Computed values

| Formula | Space group | System | Theory | Result |
|---|---|---|---|---|
| PdNi3Si8 | Cmmm | - | SevenNet-0 (machine-learned potential) | volume 14.1 Å³/atom |
| WCo | P-6m2 | on the lattice of WRu | SevenNet-0 (machine-learned potential) | elastic constant C44 9.92 GPa; Poisson's ratio (Hill average) 0.436 |